Computed values

compound	case	method	remark	reacting C-H distance at the transition state [Å]	reacting H-Ru distance at the transition state [Å]	reacting C-Ru distance at the transition state [Å]
pristine Ru(0001)	reaction Ru(tmm)(CO)3 → C7H5O3Ru* + H* (by C-H scission; Ru(tmm)(CO)3 = tricarbonyl(trimethylenemethane)ruthenium) at a full inhibitor layer of CF3C2H4SH (bound by CF3C2H4SH → C3H4SF3* + ½ H2; 5.7 per nm²), less one molecule per cell,, supercell area of 1.57 nm²	r2SCAN+rVV10	the inhibitors move aside, over an unknown barrier; the reference layer relaxed to a lower form	1.66	1.74	2.10